Task: estimate the r2SCAN+rVV10 result for RbNaMn2O4 (space group Pmmn, #59).
Answer: formation energy -2.00 eV per atom